Formula; Symmetry; System; Theory; Remark; Result
MgCd; -; thin (110)-oriented layer, roughly 8 Å in thickness, outermost Cd sites occupied by Pb; DFT-LDA; -; electronic density of states near the Fermi level (within about 0.2 eV) 0.326 states/eV per atom
hcp Pd(0001) slab; -; d_slab = 9.1 Å; DFT (r2SCAN); -; electronic density of states near the Fermi level (within about 0.2 eV) 2.047 states/eV per atom
monoclinic HfTiS₂Se₂; Pm; 2D form, layer count 2; DFT-LDA; doubtful; electronic density of states near the Fermi level (within about 0.2 eV) 0.138 states/eV per atom
δ′-Ti₂N; -; -; DFT (PBEsol); -; electronic density of states near the Fermi level (within about 0.2 eV) 0.413 states/eV per atom
AlB2-type CaGa₂(112̄0) slab; -; d_slab = 4.3 Å; DFT (r2SCAN); -; electronic density of states near the Fermi level (within about 0.2 eV) 0.750 states/eV per atom
rock-salt AlAs(001) slab; -; d_slab = 15.8 Å; MS2; -; electronic density of states near the Fermi level (within about 0.2 eV) 0.397 states/eV per atom
LaSbTe; P4/nmm; -; DFT-LDA; doubtful; electronic density of states near the Fermi level (within about 0.2 eV) 0.229 states/eV per atom
delta1-MoN(112̄0) slab; -; d_slab = 10.1 Å; DFT (PBEsol); -; electronic density of states near the Fermi level (within about 0.2 eV) 0.543 states/eV per atom
cubic PbGe; F4̄3m; -; DFT (PBE); -; "electronic density of states near the Fermi level (within about 0.2 eV) 0.192 states/eV per atom; Fermi-surface average of vF 7.831 10⁵ m/s"
CoNiSi2; Pmc21; (010) surface, 23.0 Å film; DFT (PBEsol); -; electronic density of states near the Fermi level (within about 0.2 eV) 0.391 states/eV per atom
orthorhombic HfMoSi(010) slab; Pnma; d_slab = 6.9 Å; DFT (PBEsol); -; electronic density of states near the Fermi level (within about 0.2 eV) 0.580 states/eV per atom
epsilon-Cu₃Sn; Pmmn; -; PBEsol+D3(BJ); -; electronic density of states near the Fermi level (within about 0.2 eV) 0.265 states/eV per atom
L11 PtCu; R-3m; -; DFT (PBE); -; "electronic density of states near the Fermi level (within about 0.2 eV) 0.441 states/eV per atom; Fermi-surface average of vF 7.197 10⁵ m/s"
cubic LaIn₃(111) slab; Pm3̄m; d_slab = 8.2 Å; PBEsol+D3(BJ); -; electronic density of states near the Fermi level (within about 0.2 eV) 0.891 states/eV per atom
tetragonal TaTiRu₂(110) slab; P4/mmm; d_slab = 8.8 Å; DFT (r2SCAN); -; electronic density of states near the Fermi level (within about 0.2 eV) 0.652 states/eV per atom
monoclinic HfSnSe₂Te₂; Pm; 2D form, layer count 2; PBE+D3(BJ); -; electronic density of states near the Fermi level (within about 0.2 eV) 0.257 states/eV per atom
NaAlSi; P4/nmm; (100) surface, 10.2 Å film; DFT-LDA; -; electronic density of states near the Fermi level (within about 0.2 eV) 0.170 states/eV per atom
hexagonal Mg₃Sn; P6₃/mmc; -; DFT (r2SCAN); -; electronic density of states near the Fermi level (within about 0.2 eV) 0.417 states/eV per atom
tetragonal LiTiO₂(100) slab; I4₁/amd; d_slab = 10.2 Å; DFT (PBE); -; electronic density of states near the Fermi level (within about 0.2 eV) 0.381 states/eV per atom
alpha-ZrSi; Pnma; (010) surface, 7.6 Å film; DFT (PBEsol); -; electronic density of states near the Fermi level (within about 0.2 eV) 0.472 states/eV per atom
D022-TiGa₃(100) slab; I4/mmm; d_slab = 3.7 Å; DFT (PBEsol); -; electronic density of states near the Fermi level (within about 0.2 eV) 0.847 states/eV per atom
orthorhombic TaW(010) slab; Cmmm; d_slab = 13.9 Å; DFT (PBE); -; electronic density of states near the Fermi level (within about 0.2 eV) 0.864 states/eV per atom
tetragonal LaRu₂As₂(100) slab; I4/mmm; d_slab = 4.2 Å; DFT (r2SCAN); -; electronic density of states near the Fermi level (within about 0.2 eV) 0.801 states/eV per atom
monoclinic Ni₃Sn₄(110) slab; C2/m; d_slab = 11.4 Å; optB88-vdW; -; electronic density of states near the Fermi level (within about 0.2 eV) 0.668 states/eV per atom